Calculated properties

ScNiIn2 (space group I4/mmm) was studied in r2SCAN, where its resistivity times mean free path along worst axis equals 12.5 ×10⁻¹⁶ Ω m².

Within r2SCAN, B3TaV (space group Cmcm, No. 63) is found to have an energy of formation of -0.81 eV per atom.

Al2GaMgSr (space group Imm2, No. 44) was studied in r2SCAN, where its elastic constant (C11) equals 97.7 GPa, its elastic constant (C12) equals 28.5 GPa, its elastic constant (C13) equals 23.7 GPa, its elastic constant (C22) equals 104 GPa, its elastic constant (C23) equals 28.1 GPa and its elastic constant (C33) equals 116 GPa.

Within r²SCAN+U, Mn2O7Sr3 (space group I4/mmm, No. 139) is found to have an electron mass (in the ab plane) of 0.28 m_e.

NaLa(NH2)4 (space group Cc) was studied in r2SCAN, where its distance to the next valence band equals 0.00 eV.

Within r²SCAN+rVV10, C18H8N2 (space group P2_1/c, No. 14) is found to have a mean electron mass of 5.20 electron masses.

Within r²SCAN+rVV10, Cr2Mn3Te8 (space group P-3m1, No. 164) is found to have an energy of formation of -0.45 eV per atom.

BiNi4Sb12 (space group Im-3, No. 204) was studied in r2SCAN, where its unscreened plasma energy of free electrons equals 4.07 eV, its lowest plasmon equals 15.98 eV, its plasmonic quality −ε1/ε2 at 633 nm equals 0.14, its sunlight absorbed by an opaque piece equals 33 %, its daylight through a 10 nm film equals 15 % and its mean interband ε2 from 800 to 2500 nm equals 51.

RhCuZnGa (space group Pmmm) was studied in r2SCAN, where its elastic constant (C44) equals 46.1 GPa, its elastic constant (C55) equals 91.7 GPa and its elastic constant (C66) equals 96.7 GPa.

Au4CaCuMg2 (space group R-3m, No. 166) was studied in r2SCAN, where its quadrupole coupling size (Mg) equals 7.03 MHz, its highest NQR line (Mg) equals 2.11 MHz, its field gradient Vzz (Cu) equals -0.28 ×10²¹ V/m², its field gradient's asymmetry (Cu) equals 0.00, its quadrupole coupling size (Cu) equals 1.46 MHz and its highest NQR line (Cu) equals 0.732 MHz.

Within r²SCAN+U, InMgMnO4 (space group P4_122, No. 91) is found to have a calculated least direct gap of 1.39 eV.

PTeZr2 (space group P6_3/mmc, No. 194) was studied in r2SCAN, where its plasma frequency equals 3.99 eV, its rms Fermi velocity equals 5.92 ×10⁵ m/s, its resistivity times mean free path equals 18.6 ×10⁻¹⁶ Ω m², its lowest plasma frequency equals 2.85 eV, its highest plasma frequency equals 4.46 eV and its resistivity times mean free path along best axis equals 15.1 ×10⁻¹⁶ Ω m².

CeNiSn (space group Pnma, No. 62) was studied in r2SCAN, where its plasma frequency equals 1.75 eV, its rms Fermi velocity equals 1.55 ×10⁵ m/s, its resistivity times mean free path equals 28.3 ×10⁻¹⁶ Ω m², its lowest plasma frequency equals 1.46 eV, its highest plasma frequency equals 2.08 eV and its resistivity times mean free path along best axis equals 19.2 ×10⁻¹⁶ Ω m².

BaCuErSeTe2 (space group Cmcm, No. 63) was studied in r²SCAN+rVV10 shifted to the HSE06 gap (remark: 4f levels left out), where its calculated onset above band gap equals 0.63 eV, its onset of direct absorption at 10 per μm equals 3.04 eV, its direct absorption at 589 nm equals 2.0 per μm and its efficiency of an ideal solar cell 0.5 μm thick by direct absorption equals 15.0 %.

Within r2SCAN, BiO4Te (space group C2, No. 5) is found to have an electron density of states mass of 1.0 m_e, an effective density of conduction states at 300 K of 2.6e+19 per cm³, a distance to the next conduction band of 0.20 eV, a hole mass of 1.4 m_e, a hole density of states mass of 3.6 m_e and an effective density of valence states at 300 K of 1.7e+20 per cm³.

Within r2SCAN, CrGaRh2 (space group I4/mmm, No. 139) is found to have a nearest neighbours (Rh–Cr) of 2.61 Å and a nearest neighbours (Rh–Ga) of 2.61 Å.

Te3Zr2 (space group C2/m, No. 12) was studied in r²SCAN+rVV10, where its mean interband ε2 from 800 to 2500 nm equals 18.

Within r²SCAN+U, F6MgV (space group C2, No. 5) is found to have a volume of 11.5 Å³ per atom.

Within r2SCAN, CrAl4 (space group I4/m) is found to have a mean Bader charge (Cr) of -0.27 e and a mean Bader charge (Al) of 0.07 e.

Within r²SCAN+rVV10, Ba8Sb5Te (space group I-4) is found to have a shear modulus of 17.2 GPa, a Young's modulus of 43.4 GPa, a Poisson ratio of 0.26, a density of 5.35 g/cm³, a hydrostatic bulk modulus of 30.7 GPa and a universal anisotropy index of 0.36.

Within r²SCAN shifted to the HSE06 gap, Cu2MgP4 (space group Fddd, No. 70) is found to have a refractive index at long wavelengths of 3.61, an electronic permittivity of 13.0, a refractive index at 589 nm of 4.39, a birefringence at long wavelengths of 0.159, a birefringence at 589 nm of 0.387 and an onset of direct absorption at 1 per μm of 1.06 eV.

Within r2SCAN, As2Ni6Sb4Sr3 (space group Immm, No. 71) is found to have a states at the Fermi level per eV per atom of its element (Sr 4d) of 0.33, a states at the Fermi level per eV per atom of its element (Ni 3d) of 0.66, a states at the Fermi level per eV per atom of its element (Sb 5s) of 0.042, a states at the Fermi level per eV per atom of its element (Sb 5p) of 0.34, a states at the Fermi level per eV per atom of its element (As 4s) of 0.028 and a states at the Fermi level per eV per atom of its element (As 4p) of 0.32.

MoNi2Pt2 (space group C2/m) was studied in r2SCAN, where its interband ε2 (3 eV) equals 22 and its interband ε2 (5 eV) equals 6.9.

Within r²SCAN+U+rVV10, rubidium tetrachloroferrate(III) (space group Pnma, No. 62) is found to have a hole mass (along b) of 0.82 m_e and a hole mass (along a) of 8.6 m_e.

GaPd4Sc5 (space group P4/mmm, No. 123) was studied in r2SCAN, where its states at the Fermi level equals 0.60 per eV per atom.

AlNiTa (space group Imma, No. 74) was studied in r2SCAN, where its absorption of a small sphere in water (400 to 700 nm) equals 15 μm²/μm³ and its absorption of a small sphere in water (700 to 1350 nm) equals 4.6 μm²/μm³.

Ag6P5Sr2 (space group I4/mmm, No. 139) was studied in r2SCAN, where its permittivity at 633 nm (ε1) equals 5.4 and its permittivity at 633 nm (ε2) equals 8.5.

chromic arsenate (space group Cmmm, No. 65) was studied in r²SCAN+U, where its largest spin moment within a sphere equals 2.35 μB.

Within HSE06, C6H8CuN6O8 (space group P2_1/c, No. 14) is found to have a sizes of the largest moments within atomic spheres (Cu) of 0.77 μB.

Within r2SCAN, AsHPuRh (space group P4/nmm, No. 129) is found to have a field gradient Vzz (H) of -0.13 ×10²¹ V/m², a field gradient's asymmetry (H) of 0.25, a quadrupole coupling size (H) of 0.0088 MHz and a highest NQR line (H) of 0.0071 MHz.

Within r2SCAN, ZrCuAuAl (space group P-6m2) is found to have a mean interband ε2 from 800 to 2500 nm of 25.

Within r2SCAN, CaSr3 (space group P4/mmm, No. 123) is found to have a volume of 53.2 Å³ per atom.